According to DFT (PBEsol), the (Li(i)–Al(Ge)) defect complex in diamond-cubic Ge [Fd-3m] (experimental lattice constants, q = 0, C_3v point group) has a Li–Al bond length at the defect (64-site supercell, single k-point) of 2.555 Å and a mean Al–Ge distance over 4 neighbors of the defect Al atom in a 64-site cell with one k-point of 2.464 Å.